First-principles data

When a freestanding (101)-oriented tetragonal Hf0.5Zr0.5O2 (P42/nmc) thin film with a thickness of 6 cation layers (indexed on a 3.6 × 3.6 × 5.2 Å cell, Hf and Zr in alternate planes, bare, doped with 2 Lu for Hf and 1 O vacancy per 45 Å² cell, dopants in the second cation layer) is calculated with one-shot HSE06 on r2SCAN+rVV10 orbitals and geometries (remark: the same calculation in r2SCAN+rVV10 missed its lab check; the doped film is only metastable with the dopants in the middle; includes a rearrangement of a face with the dopants in the middle), the segregation energy of lutetium relative to the middle of the film, negative if favourable is -0.520 eV per Lu.
We ran r2SCAN+rVV10//rev-vdW-DF2 on TiBr4 adsorbed on Al-terminated γ-TiAl(110) precovered with 6.6 C2H5 per nm² (1.37 nm² cell) (remark: the same calculation in rev-vdW-DF2 missed its lab check on clean surfaces; the surface itself rearranges; the energy of spin polarization is rev-vdW-DF2's; the program warned about an electronic state; may include a further rebuilding of the surface; the slab's lower magnetic state isn't used) and found that its adsorption energy (negative values indicate binding) is -0.63 eV.
When a (100) superlattice of anatase TiO2 and SiO2 (2 and 1 cation planes in turn, stress-free, space group P1, the ideal anatase cell's axes, single domain at 0 K and fixed strain) is calculated with r2SCAN+rVV10 with PBEsol's Born charges and ε∞ (remark: this method missed its lab check), the smallest principal component of the static permittivity tensor is 20.6, the second-largest eigenvalue of the total (electronic + ionic) dielectric tensor is 26.7 and the largest eigenvalue of the static dielectric tensor is 34.5.
When the O vacancy adjacent to a C-for-Si substitution in α-quartz SiO2 (P3_221) (net spin 1 μB at charge -1 and 0 μB at charge -2) is calculated with HISS (remark: it has rearranged away from the named sites; such barriers missed their lab check, and real ones can be far lower), the classical thermal barrier for electron capture from the 1D configuration-coordinate model, starting charge state -1 is 0.11 eV and the Eb (Marcus), electron capture, q = -1 is 0.11 eV.
We ran rev-vdW-DF2//r2SCAN+rVV10 on the etch step CF3I(g) → CF3 (on 1 O and 1 Ti) + I (on 1 Ti) (CF3I breaking its C-I bond) on bare anatase TiO2(101) slab (1.16 nm² cell) (remark: not checked against measurements) and found that its activation barrier relative to the adsorbed reactants is 2.06 eV, its ETS (relative to separated reactants) is 1.60 eV, its reverse activation barrier is 2.69 eV and its overall Ea (max. rise from any state to a later state) is 2.06 eV.
When the reaction H* + H* → H2(g) (recombinative desorption) at the two atoms of the upper terrace's last dimer (Si-H and Ge-H) on H-covered Si(001)-2×1 with rebonded SB steps (4.73 nm² cell) is calculated with HSE06-D3(BJ)//r2SCAN+rVV10 with a ωB97M-V cluster correction (remark: r2SCAN+rVV10 missed its lab check on barriers), the activation energy barrier (Ea) is 2.44 eV and the reverse barrier from the adsorbed products is 0.58 eV.
When a short-circuited metal-insulator-metal stack (metal: Mo(110), insulator: wurtzite Al0.67Sc0.33N(0001)) (8 cation planes thick, ordered alloy with zigzag chains of the rarer cation, bcc Mo strained to fit the film, single domain, with Si in place of all the outermost cations at its top interface, polarized toward the top interface) is calculated with LDA on r2SCAN+rVV10 geometries (remark: the same calculation in HSE06 missed its lab check), the electron barrier Φe at the interface with negative bound polarization charge is 0.76 eV, the φBn at the interface where P points from the film into the electrode is 1.67 eV, the p-type SBH (polarization away from the interface) is 2.08 eV and the hole barrier height for polarization directed toward the interface is 1.17 eV.
We ran r2SCAN on a Ni interstitial defect in ordered AlSb0.125As0.875 (F-43m) (an ordered alloy) (remark: a lower state may be missing) and found that its no. of unpaired e⁻ (charge +1) is 1, its no. of unpaired e⁻ (charge 0) is 0.0 and its μ_Ni in the PAW sphere at defect charge state q = +1 is 0.52 μB.
We ran optB88-vdW//rev-vdW-DF2 on Al(CH3)3 adsorbed on Ru(10-15) precovered with 7.4 CH3 per nm² (1.35 nm² cell) (remark: the same calculation in rev-vdW-DF2 missed its lab check on clean surfaces; a bond is so stretched that an adsorbate may be little more than its pieces; the layer rearranges into a higher form than its reference, and a lower one may exist; an adsorbed state may be short-lived; it may split as it lands) and found that its adsorption energy difference from the bare surface (positive if weaker) is 1.64 eV.
We ran r2SCAN on HSE06 geometries on the O vacancy adjacent to a N-for-O substitution in MgO (charge 0, spin 1/2, about C2v symmetry, nucleus: O with 6 Mg at 2.08 to 2.14 Å, 2.08 Å from the atom with the most spin, mean of 2 alike) and found that its eQV_zz/h at the ¹⁷O nucleus is -0.60 MHz and its net unpaired spin inside the atomic Voronoi polyhedron is 0.020 electrons.
When the gas-phase dissociation As(OH)(OiPr)2⁻ (in loosely held pieces) → As(OH)(OiPr) + OiPr⁻ is calculated with ωB97M-V//ωB97X-D3(BJ) (remark: not checked against measurements), the dissociation energy at 0 K is 2.08 eV.
When vacancy-assisted Ag migration in Hf (P6_3/mmc) (on Hf's site, paired with a vacancy of Hf) is calculated with optB86b-vdW on r2SCAN geometries (remark: not checked against measurements), the migration energy in the (001) plane is 0.86 eV, the upper bound on the barrier to 3D long-range migration, Em is 0.93 eV, the energy of the highest solute–vacancy exchange transition state above the lowest-energy solute–vacancy pair is 0.76 eV and the solute–vacancy binding energy (positive = attractive) is 0.07 eV.
When an O vacancy near the interface of GeO2 on Ge(001) (0.4 Å into the amorphous GeO2 from interface 1, at a site bonded to 2 Ge) is calculated with r2SCAN (remark: one site in one model; not converged with the cell's size; the same calculation in HSE06 missed its lab check), the effective Hubbard correlation energy U of the defect at charge +1 is -0.25 eV.
We ran r2SCAN+rVV10 on a free-standing Hf0.5Zr0.5O2 slab (parent phase: polar orthorhombic Pca21, orientation: (010), cation layers: 6) (polar axis c, Hf and Zr in alternate planes, with 2 × (O added as a peroxide) on each face per 27 Å² cell) (remark: not checked against measurements; the k-mesh can miss a band edge) and found that its electron affinity (E_vac − bulk EC), higher-E_vac face is 4.79 eV and its electron affinity (EA) based on the bulk conduction band edge, on the side where the vacuum level is lower is 3.62 eV.
When a substitutional W dopant in C (Fd-3m) (charge +1, spin 1/2, about D2d symmetry, nucleus: W with 12 C at 1.86 to 2.60 Å, part of the defect and with the most spin) is calculated with HSE06 (remark: transition-metal guests' couplings missed their lab check; the orbital term is left out, and may be large; the isotropic part lacks core polarization; in a test radical the isotropic part was over 25% off the all-electron value), the anisotropic ¹⁸³W hyperfine coupling constant b (A∥ = a + 2b) is -28.1 MHz.
When the aqueous cleavage of the Si-H bond of Si-H at a corner of a ten-atom cage cut from silicon and capped with H, as on a (111) face (a cluster model of silicon) by water (helped by NH3) (3 further explicit waters, etchant at 1 mol/L, associative path) is calculated with LC-ωPBE-D3(BJ)/SMD//B3LYP-D4 (remark: this method missed its lab check), the activation free energy at 25 °C (largest rise from the reactants or any earlier minimum) is 115.2 kJ/mol and the log10 of the Eyring rate constant per bond (s⁻¹) at 25 °C and 1 M etchant is -7.4.
When Ag on W's site in amorphous W50Si20N30 (mean over sites) is calculated with r2SCAN (remark: a learned potential made the glass), the electrons lost by Ag according to Bader charge analysis is 0.05 e, the Bader atomic volume of Ag is 15.9 Å^3, the atomic magnetic moment of Ag is 0 μB and the nearest-neighbour distance from Ag is 2.17 Å.
When a Rh-for-Zr substitution in monoclinic ZrO2 (charge +2, spin 3/2, about C1 symmetry, nucleus: Rh with 6 O at 1.83 to 2.13 Å, part of the defect and with the most spin) is calculated with DD-PBE0 on HSE06 geometries (remark: transition-metal guests' couplings missed their lab check; a lower, rearranged state exists; the orbital term is left out, and may be large), the isotropic hyperfine constant a_iso of rhodium-103 is 25.6 MHz and the anisotropic ¹⁰³Rh hyperfine constant b (A∥ = a + 2b) is -6.82 MHz.
When an extra Ni atom in amorphous AlN (charge +1, mean over cells) is calculated with HSE06 on r2SCAN geometries (remark: not checked against measurements; a learned potential made the glass; a lower path may be missing), the migration barrier over 10 Å from the lowest-energy site is 2.55 eV.
We ran ωB97X-D3(BJ) on the product complex for the gas-phase ligand-exchange reaction MoF5 + AlI3 → MoF4I + AlFI2 (doublet) and found that its Mo-F internuclear distance for the bond broken in going from reactants to products is 4.30 Å, its Mayer bond index of the Mo-F bond that the reaction cleaves is 0.00, its Al-I internuclear distance for the bond broken in going from reactants to products is 5.08 Å, its Mayer bond index of the Al-I bond that the reaction cleaves is 0.00, its d(Mo–I) for the bond formed by the reaction is 2.56 Å and its Mayer bond order (MBO) of the Mo–I bond created during the reaction is 1.33.
We ran DD-PBE0 on HSE06 geometries on an In-for-Ga substitution adjacent to a Be-for-Ga substitution in monoclinic Ga2O3 (charge +1, spin 1, on the Ga site with 4 O at a mean 1.84 Å and the Ga site with 6 O at a mean 2.00 Å, about C1 symmetry) and found that its combined contribution of all beryllium atoms to the net spin magnetisation is -0.01 electrons, its combined contribution of all gallium atoms to the net spin magnetisation is -0.03 electrons, its combined contribution of all indium atoms to the net spin magnetisation is 0.00 electrons and its combined contribution of all oxygen atoms to the net spin magnetisation is 2.05 electrons.
We ran HISS on an O vacancy with added H near the interface of amorphous SiO2 on amorphous InGaZnO4 (2.2 Å into the amorphous InGaZnO4 from interface 2) (remark: one site in one model; includes a wider rearrangement of the stack; an unsure charge correction; a lower structure may be missing; the passivant doesn't stay bonded at the defect; not checked against measurements) and found that its reaction energy for defect passivation using H2 molecules as source or sink of atoms, Fermi level at the middle of the amorphous InGaZnO4 band gap (exothermic negative) is -2.61 eV.
When a Ta-for-Hf substitution adjacent to a Ba-for-Hf substitution in monoclinic HfO2 (P2_1/c) (net spin 0 μB at charge +1 and 1 μB at charge 0) is calculated with HISS (remark: one charge is never the lowest (negative U)), the mass-weighted atomic displacement between the relaxed +1 and 0 charge states is 4.52 amu^½ Å and the maximum atomic displacement between charge states +1 and 0 is 0.43 Å.
When near-interface O vacancy in SiO2/Si(001) (5.9 Å into the amorphous SiO2 from interface 1, total charge 0, reaction: Si-Si + HCl → Si-Cl + H-Si) is calculated with r2SCAN + transition-state theory with a kT/h prefactor (remark: one path at one site in one model; may include a change elsewhere in the stack; not checked against measurements), the log10 of the forward rate constant (s⁻¹) from the ZPE-corrected barrier at 125 °C is -10.9, the log10 of the forward rate constant (s⁻¹) from the ZPE-corrected barrier at 400 °C is -1.0, the common logarithm of the zero-point-corrected back-reaction rate in s⁻¹ at 125 °C is -4.9 and the common logarithm of the zero-point-corrected back-reaction rate in s⁻¹ at 400 °C is 2.6.
When a Mn-for-B substitution in c-BN (net spin 3 μB at charge +1 and 4 μB at charge 0, in a metastable form at charge +1) is calculated with HSE06 (remark: such values missed their lab check), the PL band width W(0 K) for electron capture by the +1 state is 0.54 eV and the PL FWHM (0 K, hole capture, initial charge 0) is 0.52 eV.
We ran r2SCAN on an As dangling bond (backed by two Ga and one In) with O in place of the As near the interface of Al2O3 on In0.5Ga0.5As(110) (1.0 Å into the In0.5Ga0.5As from interface 2, the lower (110) face of In0.5Ga0.5As against Al2O3) (remark: one site in one model; one charge is only metastable; the defect moves or rebonds away from this site; the same calculation in HSE06 missed its lab check) and found that its thermodynamic charge transition level ε(-1/-2) referenced to the In0.5Ga0.5As valence band maximum is 0.24 eV.
When a surface Cu atom (bonded to 9 Cu, and to Si of the adsorbate; level with the adsorbate-free surface's top heavy atom) beside reacted SiH2Br2 (split into BrH2Si (on Cu) and Br (on Cu)) on bare (111)-oriented copper surface (coverage 1.14 per nm²) is calculated with r2SCAN ΔSCF on r2SCAN+rVV10 geometries (remark: its lab check passed, but had no case like this; other products may be lower), the Cu 2p3/2 core-level binding energy relative to EF (calibrated against one experimental peak) is 933.07 eV, the Cu 2p3/2 core-level shift with respect to the substrate line is 0.27 eV, the initial-state Cu 2p3/2 chemical shift referenced to the substrate signal is 0.34 eV and the ΔBE_final(Cu 2p3/2) vs. substrate peak is -0.07 eV.
When a Te-for-As substitution adjacent to a N-for-As substitution in GaAs (charge +1, Cs symmetry) is calculated with r2SCAN, the ⟨d(N–Ga)⟩ (defect N, 4 neighbors, 64-site cell, 1 k-point) is 2.075 Å and the net spin magnetic moment is 0 μB.
When a Si-for-P substitution in GaP (charge 0, spin 1/2, about Cs symmetry, nucleus: Ga with 3 P at 2.34 to 2.36 Å and 1 Si at 2.45 Å, 2.45 Å from the atom with the most spin) is calculated with PBEsol on HSE06 geometries (remark: probably depends on the cell's size; sensitive to the k-mesh; the isotropic part lacks core polarization), the ⁶⁹Ga isotropic hyperfine coupling is 41.8 MHz and the ⁶⁹Ga anisotropic hyperfine parameter b (A∥ = a + 2b) is 21.5 MHz.
We ran HSE06 on r2SCAN geometries on an O atom (bonded to 3 In; 3.75 Å from the defect) at interstitial H (charge -1; as a hydroxyl; nearest metals In at 2.5 Å, In at 2.6 Å, In at 2.6 Å, In at 2.7 Å and In at 3.0 Å) in In2O3 in the amorphous phase (remark: such values missed their lab check; a learned potential made the glass; it may ionize in a larger cell; metals trap two of the electrons, and in HSE06 such forms are almost never as stable as charge +1; includes a lasting rearrangement of the glass) and found that its NQCC C_Q for ¹⁷O is 5.64 MHz.
When an O atom (bonded to 2 In and 1 Ga; 3.31 Å from the defect) at interstitial H (charge -1; as a hydroxyl; nearest metals Ga at 2.4 Å, Ga at 2.4 Å, Ga at 2.5 Å, Ga at 2.7 Å and In at 2.9 Å) in a-InGaO (In:Ga = 1:2) is calculated with r2SCAN (remark: not checked against measurements; a learned potential made the glass; metals trap two of the electrons, and in HSE06 such forms are almost never as stable as charge +1; includes a lasting rearrangement of the glass; without the cell's charged background, about 0.2 eV higher per unit of positive charge; with the core hole its sign may differ), the initial-state contribution to the O 1s binding energy shift from the average over O atoms in the defect-free film is -0.09 eV and the initial-state ΔBE(O 1s) vs. the same atom without the defect is 0.00 eV.
When an ordered monolayer of the phosphonic acid C12H27O3P (R-PO(OH)2 → RPO3H* + ½ H2, R = dodecyl) on bare WC(0001), ending in W (4.55 molecules per nm², 1 per cell) is calculated with rev-vdW-DF2 (remark: this kind of calculation missed its lab check; such tilts were far too large), the cant angle of the chains from the surface normal is 38 degrees.